- W-for-Ru substitution at the Σ9 (221)[1-10] STGB of CsCl-type RuAl, solute swapped for a Ru atom 1.3 Å from the plane of the boundary, one per 0.80 nm² of boundary area: r2SCAN meta-GGA (remark: not checked against measurements) energy change on moving the solute from a substitutional site in bulk RuAl to the segregation site -0.95 eV